First-principles data

crystal	space group	case	functional	γ_surf [J/m2]
monoclinic ordered Ge0.5Si0.5O2	P21	(001) surface plane, 21.1 Å slab	SevenNet-0 (machine-learned potential)	1.4
Pt2AgCu3	Amm2	(010) surface, 7.4 Å film	PET-OMAD-S (machine-learned potential)	1.8
orthorhombic NiPdGe2	Pmn21	(010) surface plane, 11.3 Å slab	PET-OMat-S (machine-learned potential)	1.3
AuCu2	P-3m1	(11-20) surface, 5.6 Å film	DFT-PBE	1.1